Simulation summary

DD-RSH-CAM gives the point defect F$_\text{Si}$ in diamond cubic silicon a nearest-neighbour F–Si distance, charge state +1 of 1.61 Å, a fluorine displacement from the lattice site in the +1 charge state of 0.86 Å, a nearest-neighbour F–Si distance, charge state 0 of 1.62 Å, a fluorine displacement from the lattice site in the 0 charge state of 0.91 Å, a nearest-neighbour F–Si distance, charge state -1 of 1.61 Å and a fluorine displacement from the lattice site in the -1 charge state of 1.23 Å.